Sc₂Te₃ (scandium(III) telluride) (R3̄c, rhombohedral) | HSE06 | calculated least direct gap: 1.15 eV | density: 5.17 g/cm³ | energy above competing phases: 38 meV/atom; vs observed: Sc2Te3 (hexagonal): density = 5.29 g/cm³ (298 K)
CdO₂Zn (I4̄2d, tetragonal) | HSE06 | calculated least direct gap: 1.47 eV | density: 6.25 g/cm³ | energy above competing phases: 30 meV/atom
HSeY (P6₃/mmc, hexagonal) | HSE06 | calculated least direct gap: 2.72 eV
orthorhombic copper zinc silicon sulfide | HSE06 | calculated least direct gap: 2.67 eV; vs observed: smallest direct gap = 3.32 eV (wurtz-stannite, 300 K)
K₆PdTe₂ (P6̄2m, hexagonal) | HSE06 | calculated least direct gap: 1.88 eV
BK₂N₂Na (C2/m, monoclinic) | HSE06 | calculated least direct gap: 2.96 eV | density: 2.27 g/cm³ | energy above competing phases: 36 meV/atom
Br₂Cl₂Zr (Cmmm, orthorhombic) | HSE06+D3 | calculated least direct gap: 2.71 eV | density: 3.79 g/cm³ | energy above competing phases: 60 meV/atom
S₃SeSiSr₂ (P2₁, monoclinic) | HSE06 | calculated least direct gap: 4.16 eV
calcite-type indium orthoborate | HSE06 | calculated least direct gap: 5.21 eV | density: 5.50 g/cm³ | energy above competing phases: -86 meV/atom
Br₉Ga₂Nb₃ (C2/m, monoclinic) | HSE06 | calculated least direct gap: 1.38 eV
K2SnAs2S6 (P-3) | HSE06 | calculated least direct gap: 2.29 eV
NaBiCl₄ (sodium tetrachlorobismuthate) (P1̄, triclinic) | r2SCAN+rVV10 | calculated least direct gap: 4.02 eV